With r²SCAN, we obtain for Y₃IrGa₃ [C2/m] a calculated electronic band gap of 0.0 eV.